We ran HSE06 on r2SCAN geometries on an O atom (bonded to 1 In, 2 Ga and 1 Zn at 1.91 to 2.33 Å) in non-crystalline InGaZnO4 (quenched sample no. 1, free of defects) (remark: such values missed their lab check; a learned potential made the glass) and found that its ¹⁷O QCC (C_Q) is -3.08 MHz.